DFT results

Sc$_4$RhCo$_3$ (space group P4/mmm) by r2SCAN meta-GGA -> a-axis length 3.138 Å, unit-cell edge length c 12.50 Å, calculated density 6.198 g/cc, average nearest-neighbor distance 2.706 Å
LaPt$_2$Ga$_2$ (space group P4/nmm) by vdW-DF2 (remark: doubtful: it includes the strain energy of another functional's geometry) -> formation energy per atom -0.8 eV per atom
RbReO4 (space group I41/a), +3% biaxial strain in the (100) plane, other dimensions held by r2SCAN meta-GGA -> softest optical mode frequency at q = 0 (negative if unstable) 40.18 cm^-1, mean electronic dielectric constant ε$_∞$ 2.459, polarization-averaged long-wavelength refractive index 1.568
Ca2MnI6 (space group P-31m) by evGW0@r2SCAN -> theoretical E$_{gap}$ 5.1 eV